YMgSn [I4/mmm, tetragonal] was studied in r2SCAN, from the optical spectrum, where its intraband plasma energy ħω_p equals 3.08 eV.

BaMg$_3$Cd$_2$ [P6/mmm, hexagonal] (wavelength: 800, thickness: 10) was studied in PBEsol, from the optical spectrum, where its intraband plasma energy ħω_p equals 4.69 eV.

Within r2SCAN, from the optical spectrum, tetragonal Hg8 Pt1 Sr1 [P4/mmm, tetragonal] is found to have an intraband plasma energy ħω_p of 5.42 eV.

Within r2SCAN, from the optical spectrum, niobium subcarbide (Nb$_2$C) [Pnma, orthorhombic] is found to have an intraband plasma energy ħω_p of 2.29 eV.

Within r2SCAN, from the optical spectrum, YCu$_2$ [P6/mmm, hexagonal] is found to have an intraband plasma energy ħω_p of 5.57 eV.

Within r2SCAN, from the optical spectrum, TiVC [R3m, rhombohedral] is found to have an intraband plasma energy ħω_p of 3.02 eV.

Heusler LiAg$_2$In was studied in r2SCAN, from the optical spectrum, where its intraband plasma energy ħω_p equals 8.33 eV.

Within r2SCAN, from the optical spectrum, YNi$_4$B [P6/mmm, hexagonal] is found to have an intraband plasma energy ħω_p of 3.65 eV.

CaLu$_2$Pd$_3$ [P4/mmm, tetragonal] was studied in r2SCAN, from the optical spectrum, where its intraband plasma energy ħω_p equals 5.92 eV.

YRu$_2$Ge$_2$ [I4/mmm, tetragonal] was studied in r2SCAN, from the optical spectrum, where its intraband plasma energy ħω_p equals 4.32 eV.

CaPtSn [Pnma, orthorhombic] was studied in r2SCAN+rVV10, from the optical spectrum, where its intraband plasma energy ħω_p equals 3.97 eV.

Within r2SCAN, from the optical spectrum, CaPtAl$_2$ [Cmcm, orthorhombic] is found to have an intraband plasma energy ħω_p of 4.73 eV.

Na$_2$LuO$_2$ [R-3m, rhombohedral] was studied in r2SCAN+rVV10, from the optical spectrum, where its intraband plasma energy ħω_p equals 3.21 eV.

Within r2SCAN, from the optical spectrum, BaCdSnAs [P4/nmm, tetragonal] (wavelength: 1550, thickness: 10) is found to have an intraband plasma energy ħω_p of 4.28 eV.

AgHg$_2$TaF$_6$ [P-31m, trigonal] was studied in r2SCAN, from the optical spectrum, where its intraband plasma energy ħω_p equals 4.37 eV.

LuSeS2 [Cmcm] was studied in r2SCAN, from the optical spectrum, where its intraband plasma energy ħω_p equals 7.01 eV.